Within ωB97X-D3(BJ), gaseous GeH3Et⁺ (doublet, cation of: ethylgermane) is found to have a distance from central Ge to ligand H of 1.519 Å, a distance from central Ge to ligand C of 2.278 Å, a minimum bond angle θ(C–Ge–H) of 98 deg, a largest angle subtended at Ge by C and H of 99 deg and an angle H-Ge-H of 118 deg. Within B3LYP-D4/C-PCM, the transition state in the aqueous cleavage of the Ge-H bond of GeH(GeH3)2-H (a cluster model of germanium) by water (helped by HF) (3 further explicit waters, etchant at 1 mol/L, direct path with no adduct; at this point: Ge-O forms, Ge-H breaks and H transfer) is found to have a distance between the central Ge and the leaving H of 1.995 Å, a magnitude of the unstable-mode frequency of 392 cm^-1, an interatomic distance r(Ge-O) for the developing bond of 2.179 Å and a bond angle between the attacking and departing groups of 171 deg. the first transition state in the aqueous cleavage of the Ge-H bond of GeH(GeH3)F-H (a cluster model of germanium) by HF (3 further explicit waters, etchant at 1 mol/L, associative path; at this point: Ge-F forms and 2 H transfers) was studied in B3LYP-D4/C-PCM, where its distance between the central Ge and the leaving H equals 1.534 Å, its magnitude of the unstable-mode frequency equals 514 cm^-1, its interatomic distance r(Ge-F) for the developing bond equals 2.064 Å and its bond angle between the attacking and departing groups equals 86 deg. Within ωB97X-D3(BJ), gaseous GeH2(NCMe) (name: (acetonitrile)dihydridogermanium) is found to have a distance from central Ge to ligand H of 1.587 Å, an interatomic distance d(Ge-N) of 2.141 Å, an angle H-Ge-H of 93 deg and a H-Ge-N bond angle of 87 deg. gaseous GeH(NMe2)⁻ (doublet, anion of: (dimethylamido)hydridogermanium) was studied in ωB97X-D3(BJ), where its distance from central Ge to ligand H equals 1.616 Å, its interatomic distance d(Ge-N) equals 1.934 Å and its H-Ge-N bond angle equals 93 deg. gaseous GeH(vinyl) (name: hydrido(vinyl)germanium) was studied in ωB97X-D3(BJ), where its distance from central Ge to ligand H equals 1.592 Å, its distance from central Ge to ligand C equals 1.960 Å and its C-Ge-H bond angle equals 96 deg. Within ωB97X-D3(BJ), the abstraction reaction GeH₄ + Cl → GeH₃ + HCl in the gas phase is found to have a Ge–H interatomic distance for the bond that reacts in the first reactant of 1.53 Å, a BO_Mayer(Ge–H) of the reacting bond in reactant 1 of 0.96 and a q_Hirshfeld(Ge) in the first reactant of 0.24 e. Within ωB97X-D3(BJ), the gas-phase ligand exchange GeH4 + AlCl3 → GeH3Cl + AlHCl2 is found to have a Ge–H interatomic distance for the bond that reacts in the first reactant of 1.53 Å, a BO_Mayer(Ge–H) of the reacting bond in reactant 1 of 0.96, a q_Hirshfeld(Ge) in the first reactant of 0.24 e, an Al–Cl bond length (reacting bond, second reactant) of 2.07 Å, an Al–Cl Mayer bond order in the second reactant (reacting bond) of 1.27 and an aluminum partial charge in reactant 2 (Hirshfeld scheme) of 0.54 e. Within B3LYP-D4/C-PCM, the transition state in the aqueous oxidation of the Ge-H bond of Ge(SiH3)(OH)2-H (a cluster model of SiGe) by HO2⁻ (3 further explicit waters, etchant at 1 mol/L, one-step oxidation; at this point: Ge-O forms, H-O forms, Ge-H breaks and O-O breaks) is found to have a distance between the central Ge and the leaving H of 1.641 Å, a magnitude of the unstable-mode frequency of 749 cm^-1, an interatomic distance r(Ge-O) for the developing bond of 2.015 Å and a bond angle between the attacking and departing groups of 52 deg. Within B3LYP-D4/C-PCM, the first intermediate in the aqueous oxidation of the Ge-H bond of GeF3-H by HO2⁻ (3 further explicit waters, etchant at 1 mol/L, multistep oxidation; at this point: adduct) is found to have a distance between the central Ge and the leaving H of 1.519 Å, a new Ge–O bond length of 2.018 Å and an angle between the newly bound group and the leaving group at the reaction center of 88 deg. Within B3LYP-D4/C-PCM, the transition state in the aqueous cleavage of the Ge-H bond of GeH(GeH3)2-H (a cluster model of germanium) by water (helped by H3PO4) (3 further explicit waters, etchant at 1 mol/L, direct path with no adduct; at this point: Ge-O forms, Ge-H breaks and 3 H transfers) is found to have a distance between the central Ge and the leaving H of 1.806 Å, a magnitude of the unstable-mode frequency of 742 cm^-1, an interatomic distance r(Ge-O) for the developing bond of 2.344 Å and a bond angle between the attacking and departing groups of 174 deg. gaseous GeH3(OtBu)⁺ (doublet, cation of: (tert-butoxy)germane) was studied in ωB97X-D3(BJ), where its distance from central Ge to ligand H equals 1.525 Å, its interatomic distance d(Ge-O) equals 1.907 Å, its narrowest H–Ge–H angle equals 115 deg, its largest angle subtended at Ge by two H atoms equals 117 deg, its minimum bond angle θ(H–Ge–O) equals 99 deg and its largest angle subtended at Ge by H and O equals 103 deg. Within B3LYP-D4/C-PCM, the second intermediate in the aqueous cleavage of the Ge-H bond of GeH(GeH3)2-H (a cluster model of germanium) by water (helped by ethylenediamine) (3 further explicit waters, etchant at 1 mol/L, associative path; at this point: with the bond broken and a new group on the center) is found to have a distance between the central Ge and the leaving H of 5.798 Å, a new Ge–O bond length of 1.835 Å and an angle between the newly bound group and the leaving group at the reaction center of 46 deg. the second transition state in the aqueous cleavage of the Ge-H bond of GeH(GeH3)2-H (a cluster model of germanium) by OH⁻ with N(CH3)4⁺ (3 further explicit waters, etchant at 1 mol/L, its parts already together, direct path with no adduct; at this point: H transfer) was studied in B3LYP-D4/C-PCM, where its distance between the central Ge and the leaving H equals 3.388 Å and its magnitude of the unstable-mode frequency equals 1152 cm^-1. the first intermediate in the aqueous cleavage of the Ge-H bond of Ge(GeH3)(OH)2-H (a cluster model of germanium) by OH⁻ (3 further explicit waters, etchant at 1 mol/L, associative path; at this point: adduct) was studied in B3LYP-D4/C-PCM, where its distance between the central Ge and the leaving H equals 1.547 Å. Within B3LYP-D4/C-PCM, the transition state in the aqueous cleavage of the Ge-H bond of Ge(GeH3)2(SiH3)-H (a cluster model of SiGe) by water (3 further explicit waters, in pure water, direct path with no adduct; at this point: Ge-O forms, Ge-H breaks and 4 H transfers) is found to have a distance between the central Ge and the leaving H of 1.824 Å, a magnitude of the unstable-mode frequency of 402 cm^-1, an interatomic distance r(Ge-O) for the developing bond of 2.120 Å and a bond angle between the attacking and departing groups of 172 deg.